First-principles data

rhombohedral RbLaS2 (R-3m, rhombohedral), (11-20) slab, 8.5 Å film by HSE06 -> surface energy 0.6 J/m²
monoclinic Nb2V2C3 (C2/m, monoclinic), (001) slab, 10.0 Å film by PET-OMat-S (machine-learned potential) -> surface energy 1.9 J/m²
monoclinic In2AlF6 (C2/m, monoclinic), (010) slab, 14.5 Å film by SevenNet-l3i5 (machine-learned potential) -> surface energy 0.1 J/m²
Hf2PtGe2 (C2/m), (010) surface, 8.1 Å film by SevenNet-0 (machine-learned potential) -> surface energy 1.4 J/m²
tetragonal RhNi4Al5 (P4/mmm, tetragonal), (110) slab, 8.2 Å film by r2SCAN -> surface energy 1.8 J/m²
orthorhombic Ba5ZnIn2 (Pbam, orthorhombic), (010) slab, 21.2 Å film by SOGGA (remark: doubtful: it includes the strain energy of another functional's geometry) -> surface energy 0.4 J/m²
trigonal ordered Zr0.5Ti0.5N (P-3m1, trigonal), (10-10) slab, 9.0 Å film by LDA (remark: doubtful: it includes the strain energy of another functional's geometry) -> surface energy 3.0 J/m²
tetragonal Zr2Pt2GaBi (I-42d, tetragonal), (110) slab, 6.7 Å film by HSE06 (remark: doubtful: it includes the strain energy of another functional's geometry) -> surface energy 1.7 J/m²
cubic YScZnIn (F-43m, cubic), (110) slab, 10.0 Å film by r2SCAN+rVV10 -> surface energy 1.3 J/m²
hexagonal aluminum diboride (P6/mmm, hexagonal), (11-20) slab, 4.5 Å film by SevenNet-0 (machine-learned potential) -> surface energy 1.6 J/m²
orthorhombic Sr2Ga3 (Fdd2, orthorhombic), (100) slab, 13.0 Å film by SG4 (remark: doubtful: it includes the strain energy of another functional's geometry) -> surface energy 0.8 J/m²
Sc5Ru4Au (P4/mmm), (110) surface, 6.8 Å film by HSE06 (remark: doubtful: it includes the strain energy of another functional's geometry) -> surface energy 2.0 J/m²